| Crystal | Space group | Case | Functional | Result |
|---|---|---|---|---|
| tetragonal ordered Cd₀.₅Hg₀.₅Se | P4̄m2 | -0.5% biaxial strain in the (001) plane | WC | lowest ω_opt(Γ) (< 0 if imaginary) 25.23 1/cm |
| trigonal Sn₂S₂SeTe | P3m1 | - | rVV10 | lowest ω_opt(Γ) (< 0 if imaginary) -174.0 1/cm |
| wurtzite gallium antimonide | P6₃mc | -1% uniaxial strain along [0001] | DFT-PBE | lowest ω_opt(Γ) (< 0 if imaginary) 33.97 1/cm |
| tetragonal YSbGa₄Al₂N₈ | I4̄m2 | - | PET-OMat-S (machine-learned potential) | lowest ω_opt(Γ) (< 0 if imaginary) 65.50 1/cm |
| Li2BiSbF12 | P-1 | - | PET-MAD-S 1.6 (machine-learned potential) | lowest ω_opt(Γ) (< 0 if imaginary) 67.16 1/cm |
| rhombohedral ZrSiGe₂ | R3m | - | PET-MAD-S 1.6 (machine-learned potential) | lowest ω_opt(Γ) (< 0 if imaginary) -35.14 1/cm |
| stannite CZTSe | - | - | PET-MAD-S 1.6 (machine-learned potential) | lowest ω_opt(Γ) (< 0 if imaginary) 61.23 1/cm |
| cubic ordered Ba₀.₇₅Ca₀.₂₅H₂ | Pm3̄m | - | PET-MAD-S 1.6+D3(BJ) (machine-learned potential) | lowest ω_opt(Γ) (< 0 if imaginary) 94.31 1/cm |
| rhombohedral HfZn₂SiO₆ | R3 | - | SevenNet-0 (machine-learned potential) | lowest ω_opt(Γ) (< 0 if imaginary) 83.49 1/cm |
| tetragonal MoSiAs | P4/nmm | - | PET-OMAD-S (machine-learned potential) | lowest ω_opt(Γ) (< 0 if imaginary) 122.0 1/cm |
| tetragonal Pb₃GeO₅ | I4/mcm | - | SevenNet-l3i5 (machine-learned potential) | lowest ω_opt(Γ) (< 0 if imaginary) -147.6 1/cm |
| wurtzite AlAs | P63mc | -3% biaxial strain in the (10-10) plane | MS2 | lowest ω_opt(Γ) (< 0 if imaginary) 62.27 1/cm |
| tetragonal lead(II) oxide | - | +1.5% biaxial strain in the (001) plane | DFT (LDA) | lowest ω_opt(Γ) (< 0 if imaginary) 85.37 1/cm |
| trigonal ordered Si₀.₅Ge₀.₅ | P3m1 | at 3 GPa | DFT-PBE | lowest ω_opt(Γ) (< 0 if imaginary) 54.26 1/cm |
| monoclinic GaCuSSe | Cc | +1.5% biaxial strain in the (001) plane, other dimensions held | DFT-PBE | lowest ω_opt(Γ) (< 0 if imaginary) 70.25 1/cm |
| 1T-SnSe2 | P-3m1 | at 8 GPa | PBE+rVV10L | lowest ω_opt(Γ) (< 0 if imaginary) 151.9 1/cm |
| orthorhombic Cr₂WB₃ | Cmcm | - | SevenNet-0 (machine-learned potential) | lowest ω_opt(Γ) (< 0 if imaginary) 88.25 1/cm |
| tetragonal ordered Cd₀.₅Hg₀.₅S | P4̄m2 | +4.5% shear strain between [110] and [001] | DFT-PBEsol | lowest ω_opt(Γ) (< 0 if imaginary) 34.25 1/cm |
| tetragonal AlLaSi | I4₁md | +2% biaxial strain in the (001) plane | PBE+D3 | lowest ω_opt(Γ) (< 0 if imaginary) 108.0 1/cm |
| orthorhombic SnHfO₄ | Cmmm | +3% biaxial strain in the (001) plane | DFT-PBE | lowest ω_opt(Γ) (< 0 if imaginary) 118.1 1/cm; orientationally averaged electronic relative permittivity εr,∞ 4.590 |
| ZnO | F-43m | +1.5% uniaxial strain along [111] | DFT-PBEsol | lowest ω_opt(Γ) (< 0 if imaginary) 379.6 1/cm |
| cubic Pb₃Y | Pm3̄m | at 10 GPa | DFT-PBE | lowest ω_opt(Γ) (< 0 if imaginary) 81.94 1/cm |
| lonsdaleite (C) | P63/mmc | - | SevenNet-l3i5 (machine-learned potential) | lowest ω_opt(Γ) (< 0 if imaginary) 508.7 1/cm |
| B8 aluminum phosphide | - | - | DFT (LDA) | lowest ω_opt(Γ) (< 0 if imaginary) 189.3 1/cm |
| KBaFe4As4 | C2/m | - | MACE-MPA-0 (machine-learned potential) | lowest ω_opt(Γ) (< 0 if imaginary) 76.71 1/cm |
| CuPt-ordered InGaAs2 | R3m | - | DFT-PBE | lowest ω_opt(Γ) (< 0 if imaginary) 48.89 1/cm |
| tetragonal germanium diselenide | I4̄2d | +3% uniaxial strain along [001] | PET-OMat-S (machine-learned potential) | lowest ω_opt(Γ) (< 0 if imaginary) 46.16 1/cm |
| InAl3Sb4 | R3m | on the lattice of InGa3Sb4 | DFT (LDA) | lowest ω_opt(Γ) (< 0 if imaginary) 31.48 1/cm |
| GaSe | - | sheet, +1% uniaxial strain along a shortest lattice vector | PET-MAD-S 1.6 (machine-learned potential) | lowest ω_opt(Γ) (< 0 if imaginary) 53.93 1/cm |
| trigonal ordered MoSe₁.₅Te₀.₅ | P3m1 | +1% biaxial strain in the (0001) plane, other dimensions held | PBE+D3(BJ) | lowest ω_opt(Γ) (< 0 if imaginary) 29.21 1/cm |
| 2H-WSSe | - | +2% biaxial strain in the (0001) plane, other dimensions held | r2SCAN+D3(BJ) | lowest ω_opt(Γ) (< 0 if imaginary) 22.30 1/cm |
| cubic germanium disulfide | Pa3̄ | on the lattice of SnS2 | optB88-vdW | lowest ω_opt(Γ) (< 0 if imaginary) -80.74 1/cm |